DFT results

V_O + N near the interface of amorphous HfO₂ on single-layer MoS₂, a-HfO₂ side of interface 1, d = 1.1 Å
functional: HSE06+D3(BJ)
remark: one site in one model; a metastable level; this method missed its lab check
+2/+1 transition energy above the valence-band top of single-layer MoS₂: 0.43 eV

V_S + F near the interface of amorphous SiO₂ on single-layer MoS₂, interface 1, 1.5 Å deep in the monolayer MoS₂
functional: TASK
remark: one site in one model; the same calculation in HSE06 missed its lab check
+1/0 transition energy above the valence-band top of single-layer MoS₂: 1.08 eV

Mo on Al's site near the interface of amorphous Al2O3 on monolayer MoS2, 2.3 Å into the amorphous Al2O3 from interface 1, at a site bonded to 4 O
functional: HISS
remark: one site in one model; one charge is only metastable; the same calculation in HSE06 missed its lab check
+1/0 transition energy above the valence-band top of single-layer MoS₂: 2.46 eV